HCN on the (100) surface of iridium
functional: optB88-vdW//rev-vdW-DF2
remark: the same calculation in rev-vdW-DF2 missed its lab check
energy of adsorption (negative = exothermic): -2.14 eV
formation energy w.r.t. CH4(g) + NH3(g) + H2(g): 0.96 eV

Mo(C6H6)2 adsorbed on Mo(110) precovered with 9.1 CO per nm², 1.75 nm² cell
functional: RPBE//rev-vdW-DF2
remark: the same calculation in rev-vdW-DF2 missed its lab check on clean surfaces; the program warned about an electronic state
energy of adsorption (negative = exothermic): 0.72 eV
change in adsorption energy relative to the clean surface (positive = weaker binding): 0.87 eV

HNMe2 adsorbed on GaN(0001), with H on three in four of the top Ga atoms, coverage 0.95 × 10¹⁴ cm⁻², molecular state
functional: HSE06-D3//r2SCAN+rVV10
remark: not checked against measurements; the slab has an unscreened polarization field; a bond of the surface opens
adsorption energy, defined as E(adsorbate/surface) − E(surface) − E(free adsorbate): -1.87 eV

HfI4/m-HfO2(-111) (clean surface), coverage 0.76 × 10¹⁴ cm⁻², molecular state
functional: r2SCAN+rVV10
remark: not checked against measurements
adsorption energy, defined as E(adsorbate/surface) − E(surface) − E(free adsorbate): -3.89 eV

N(CH3)3 on aluminum-terminated D0₂₃-structured ZrAl3(110)
functional: rev-vdW-DF2
remark: this method missed its lab check
energy of adsorption (negative = exothermic): -1.15 eV
formation energy w.r.t. CH4(g) + NH3(g) + H2(g): 1.48 eV

SiH3Cl(ads) on TiSi2(111) (C54 phase, Si-terminated, precovered with CH3CH(CH3)O at 4.4 × 10¹⁴ cm⁻²), lateral cell area: 1.36 nm²
functional: RPBE//rev-vdW-DF2
remark: the same calculation in rev-vdW-DF2 missed its lab check on clean surfaces; the surface itself rearranges; the layer rearranges into a lower form than its reference; an adsorbed state may be short-lived; the search may have missed a lower arrangement of the layer
energy of adsorption (negative = exothermic): 0.09 eV

Ru(dmpd)2 adsorbed on Ru(0001) precovered with 10.1 H per nm², 1.59 nm² cell, dmpd: 2,4-dimethylpentadienyl
functional: RPBE//rev-vdW-DF2
remark: the same calculation in rev-vdW-DF2 missed its lab check on clean surfaces; the search may have missed a lower arrangement of the layer
energy of adsorption (negative = exothermic): 1.24 eV
change in adsorption energy relative to the clean surface (positive = weaker binding): 0.28 eV

Ni(acac)2 adsorbed on Ni/Si-terminated NiSi(111) precovered with 2.6 H per nm², 1.54 nm² cell, acac: acetylacetonate
functional: RPBE//rev-vdW-DF2
remark: the same calculation in rev-vdW-DF2 missed its lab check on clean surfaces
energy of adsorption (negative = exothermic): 0.10 eV

Ti(OiPr)4 adsorbed on Ge(100)-(2×1), with one OH and one H on each dimer, and every OH on the same side of the row, coverage 0.39 × 10¹⁴ cm⁻², molecular state
functional: HSE06-D3//r2SCAN+rVV10
remark: not checked against measurements; at best metastable, as a reacted form is lower in r2SCAN+rVV10
adsorption energy, defined as E(adsorbate/surface) − E(surface) − E(free adsorbate): -1.17 eV

Cl2 adsorbate on F-modified α-cristobalite SiO2(101) (F: 4.9 nm⁻²), coverage 0.61 × 10¹⁴ cm⁻², molecular state
functional: r2SCAN+rVV10
remark: not checked against measurements
adsorption energy, defined as E(adsorbate/surface) − E(surface) − E(free adsorbate): -0.28 eV

GaMe3 adsorbed on fluorinated bixbyite Y2O3(111), with 9.3 F per nm², coverage 0.52 per nm², intact
functional: HSE06-D3//r2SCAN+rVV10
remark: not checked against measurements; one of several forms of this termination
adsorption energy, defined as E(adsorbate/surface) − E(surface) − E(free adsorbate): -1.58 eV

O3 on the fluorinated MgO(111) surface (bridging F, 13.1 per nm²), coverage 1.09 × 10¹⁴ cm⁻², molecular state
functional: RPBE-D3//r2SCAN+rVV10
remark: not checked against measurements
adsorption energy, defined as E(adsorbate/surface) − E(surface) − E(free adsorbate): -0.12 eV

AlI3 adsorbed on Al/Ir-terminated IrAl(110) precovered with 4.9 I per nm², 1.02 nm² cell
functional: optB88-vdW//rev-vdW-DF2
remark: the same calculation in rev-vdW-DF2 missed its lab check on clean surfaces
energy of adsorption (negative = exothermic): -1.00 eV

Al(C2H5)3_ad on the NiAl(110) facet terminated by both Al and Ni and already bearing PF3 at a surface density of 2.1 nm⁻², lateral cell area: 0.94 nm²
functional: RPBE//rev-vdW-DF2
remark: the same calculation in rev-vdW-DF2 missed its lab check on clean surfaces
energy of adsorption (negative = exothermic): 0.72 eV
change in adsorption energy relative to the clean surface (positive = weaker binding): 0.56 eV

MoCl5 on Si-terminated Mo3Si(110) with 14.8 H atoms per nm² preadsorbed, lateral cell area: 1.35 nm²
functional: optB88-vdW//rev-vdW-DF2
remark: the same calculation in rev-vdW-DF2 missed its lab check on clean surfaces; the layer rearranges into a higher form than its reference, and a lower one may exist
energy of adsorption (negative = exothermic): -3.03 eV

Al(CH3)2Cl on Al-terminated Al3Ta(110) with 8.6 Cl atoms per nm² preadsorbed, lateral cell area: 1.4 nm²
functional: r2SCAN+rVV10//rev-vdW-DF2
remark: the same calculation in rev-vdW-DF2 missed its lab check on clean surfaces; the surface itself rearranges; an adsorbed state may be short-lived; the layer has a lower arrangement that the search missed; may include a further rebuilding of the surface
energy of adsorption (negative = exothermic): 0.43 eV
change in adsorption energy relative to the clean surface (positive = weaker binding): 2.12 eV

OH adsorbed on bare zinc-blende ZnS(110), coverage 0.82 per nm², intact
functional: HSE06-D3//r2SCAN+rVV10
remark: the same calculation in r2SCAN+rVV10 missed its lab check; the program warned about an electronic state; the gap nearly closes, so it's sensitive to the cell and method
adsorption energy, defined as E(adsorbate/surface) − E(surface) − E(free adsorbate): -0.76 eV

SiCl4 adsorbed on Si-terminated PtSi(011) (b < a < c) precovered with 5.7 Cl nm⁻², lateral cell area: 1.58 nm²
functional: RPBE//rev-vdW-DF2
remark: the same calculation in rev-vdW-DF2 missed its lab check on clean surfaces; the surface itself rearranges
energy of adsorption (negative = exothermic): 0.17 eV
change in adsorption energy relative to the clean surface (positive = weaker binding): -0.08 eV

SiH(NMe2)3 adsorbed on hydroxylated bixbyite In2O3(111), with 3.4 bridging OH per nm², coverage 0.56 × 10¹⁴ cm⁻², molecular state
functional: HSE06-D3//r2SCAN+rVV10
remark: not checked against measurements; at best metastable, as a reacted form is lower in r2SCAN+rVV10
adsorption energy, defined as E(adsorbate/surface) − E(surface) − E(free adsorbate): -1.26 eV

CH3 adsorbed on Ru/Si-terminated CsCl-type RuSi(110) precovered with 8.2 CH3 per nm², lateral cell area: 0.97 nm²
functional: r2SCAN+rVV10//rev-vdW-DF2
remark: the same calculation in rev-vdW-DF2 missed its lab check on clean surfaces; the surface itself rearranges; the layer rearranges into a higher form than its reference, and a lower one may exist
energy of adsorption (negative = exothermic): -0.88 eV
change in adsorption energy relative to the clean surface (positive = weaker binding): 0.80 eV

Mo(C6H6)2 on silicon-terminated tetragonal MoSi2(112) with a pre-existing N(CH3)2 coverage of 3.6 per nm², lateral cell area: 1.65 nm²
functional: rev-vdW-DF2
remark: this method missed its lab check on clean surfaces
energy of adsorption (negative = exothermic): -0.71 eV
change in adsorption energy relative to the clean surface (positive = weaker binding): 0.33 eV

Al(CH3CH(CH2)CH3)3 adsorbed on Al/Sc-terminated Al3Sc(111) precovered with 3.4 N(CH3)2 per nm², lateral cell area: 2.03 nm²
functional: rev-vdW-DF2
remark: this method missed its lab check on clean surfaces
energy of adsorption (negative = exothermic): -0.46 eV

SiH(NMe2)3 adsorbed on bare β-Si3N4(0001), coverage 0.67 × 10¹⁴ cm⁻², molecular state
functional: ωB97M-V//r2SCAN+rVV10
remark: not checked against measurements; the surface is metastable, as it has a lower form; at best metastable, as a reacted form is lower in r2SCAN+rVV10
adsorption energy, defined as E(adsorbate/surface) − E(surface) − E(free adsorbate): -3.56 eV

SiH2I2(ads) on Si-terminated t-WSi2(112) (W precoverage = 18.5 nm⁻²), lateral cell area: 1.24 nm²
functional: r2SCAN+rVV10//rev-vdW-DF2
remark: the same calculation in rev-vdW-DF2 missed its lab check on clean surfaces; an adsorbed state may be short-lived; it may split as it lands; the layer is metastable
energy of adsorption (negative = exothermic): -2.28 eV

RhCl(PF3)2 adsorbed on Rh(211) precovered with 7.3 CO per nm², 1.78 nm² cell
functional: rev-vdW-DF2
remark: this method missed its lab check on clean surfaces; it may split as it lands
energy of adsorption (negative = exothermic): -3.14 eV

NbI5 adsorbed on Si-terminated NbSi2(10-12) precovered with 7.8 Cl per nm², 1.53 nm² cell
functional: optB88-vdW//rev-vdW-DF2
remark: the same calculation in rev-vdW-DF2 missed its lab check on clean surfaces; the surface itself rearranges; the layer rearranges into a lower form than its reference; an adsorbed state may be short-lived; it may split as it lands; the layer has a lower arrangement that the search missed
energy of adsorption (negative = exothermic): -0.85 eV

pyrrole adsorbed on bare monoclinic ZrO2(-111), coverage 0.75 × 10¹⁴ cm⁻², molecular state
functional: HSE06-D3//r2SCAN+rVV10
adsorption energy, defined as E(adsorbate/surface) − E(surface) − E(free adsorbate): -1.32 eV

Hf(NMe2)4 adsorbed on bare 4H-SiC(11-20), coverage 0.93 × 10¹⁴ cm⁻², molecular state
functional: RPBE-D3//r2SCAN+rVV10
remark: the same calculation in r2SCAN+rVV10 missed its lab check; partly dissociated, with a bond stretched by over 18%
adsorption energy, defined as E(adsorbate/surface) − E(surface) − E(free adsorbate): -4.95 eV

CO on wurtzite ZnO(0001) fluorinated with 5.6 nm⁻² bridging F, coverage 0.92 × 10¹⁴ cm⁻², molecular state
functional: r2SCAN+rVV10
remark: not checked against measurements; the slab has an unscreened polarization field
adsorption energy, defined as E(adsorbate/surface) − E(surface) − E(free adsorbate): -0.52 eV